Experiment gives Li (bcc, Im-3m) a Young's modulus of 11.5 GPa. Experiment gives Li (β (bcc, A2), Im-3m) a shear modulus of 4.2 GPa. When lithium (Li) (space group Fm-3m) is calculated with LDA, the density of electronic states g(E) within roughly 0.2 eV on either side of the Fermi level is 0.500 states/eV per atom, the mean magnitude of the group velocity on the Fermi surface is 7.741 10⁵ m/s, the GH is 5.96 GPa, the VRH Young's modulus is 15.78 GPa, the elastic stiffness coefficient c11 is 17.61 GPa and the elastic stiffness coefficient c12 is 13.64 GPa. In the lab, BiNi (P63/mmc) shows a band gap of 0 eV (B8_1, a metal, no gap). We ran PBE on NiAs-type BiNi and found that its calculated bandgap energy is 0.00 eV. When AlGaO3 (space group R3c) is calculated with rev-vdW-DF2, the harmonic average of the effective mass of holes over crystal directions is 1.526 m_e. We ran rev-vdW-DF2 on MoSe4V (space group P-6m2) and found that its maximum local spin moment is 0.834 μ_B. When LiNiI3O9 (space group P-1) is calculated with PBE+U, the unit-cell parameter a is 7.554 angstrom, the cell length b is 7.761 angstrom and the c-axis lattice parameter is 8.159 angstrom. We ran rVV10 on L12 Ni3Pt (space group Pm-3m) and found that its density of electronic states g(E) within roughly 0.2 eV on either side of the Fermi level is 1.644 states/eV per atom, its spin polarization P close to the Fermi level is -69.92 %, its GH is 84.94 GPa, its VRH Young's modulus is 222.4 GPa, its elastic stiffness coefficient c11 is 266.0 GPa and its elastic stiffness coefficient c12 is 157.8 GPa. When Ti3NbC4 (space group P-43m) is calculated with revPBE, the calculated bandgap energy is 0.00 eV. When S4Te4TiW3 (space group Pm) is calculated with MACE-MPA-0 (machine-learned potential) (remark: doubtful: it includes the strain energy of another functional's geometry), the ΔHf is -0.48 eV atom⁻¹.